Computed values

Crystal; Space group; System; Method; Conduction band minimum below the vacuum level [eV]
Ga2Al2P3As(11-20); P3m1; film thickness 3.9 Å; HISS+SOC; 3.51
Na3LiWO5; P-1; (001) surface, 14.1 Å film; r2SCAN+D3(BJ); 1.04
Pb4SnS3Se2(010); Imm2; film thickness 11.9 Å; HISS+SOC; 3.50
HfSeTe; Cm; atomically thin sheet, layer count 2; r2SCAN+D3(BJ); 4.85
Ag2SiAs2; I-42d; (110) surface, 12.0 Å film; r2SCAN meta-GGA; 4.02
AlBN2(100); P-4m2; film thickness 9.8 Å; TASK; 2.08
ScBiO4(001); P2/c; film thickness 8.0 Å; r2SCAN meta-GGA; 6.20
SrYCuSe3(010); P21/m; film thickness 8.1 Å; HSE06 hybrid DFT; 2.83